Calculated properties

Task: estimate the r2SCAN result for ordered Ge₀.₂₅Si₀.₇₅ (space group P-4m2, no. 115).
Answer: calculated density 3.14 g/cm3, energy relative to competing phases 8 meV per atom and cohesive energy of the solid 4.46 eV atom⁻¹

Q: What does r2SCAN0 give for Ba₇YAl₁₆O₃₂ (space group P1, no. 1)?
A: The calculated density is 4.09 g/cm3 and the energy relative to competing phases is 48 meV per atom.

Q: What does r2SCAN+rVV10 give for CrSn₁₅Te₁₆ (space group Im-3m, no. 229)?
A: The calculated density is 6.46 g/cm3, the energy relative to competing phases is 22 meV per atom, the cohesive energy of the solid is 3.26 eV atom⁻¹ and the electronic DOS g(EF) is 0.14 per eV per atom.

Task: estimate the r2SCAN result for Tb₂Ni₂In (space group Cmmm, no. 65).
Answer: calculated density 8.99 g/cm3, energy relative to competing phases -35 meV per atom and electronic DOS g(EF) 0.53 per eV per atom

Q: What does r2SCAN+rVV10 give for BaDyCuTe3 (space group Cmcm)?
A: The calculated density is 6.69 g/cm3 and the energy relative to competing phases is -35 meV per atom.

Q: What does r2SCAN give for TiBr (space group Fm-3m, no. 225) (spin-restricted)?
A: The calculated density is 5.65 g/cm3, the cohesive energy of the solid is 2.88 eV atom⁻¹ and the electronic DOS g(EF) is 1.515 per eV per atom.

Q: What does HSE06 give for SmCuS₂ (space group P3m1, no. 156)?
A: The calculated density is 5.36 g/cm3 and the energy relative to competing phases is 41 meV per atom.

Task: estimate the r2SCAN result for Sr₂Ag₂ZrS₅ (space group C2/m, no. 12).
Answer: calculated density 4.73 g/cm3, energy relative to competing phases 13 meV per atom and cohesive energy of the solid 4.54 eV atom⁻¹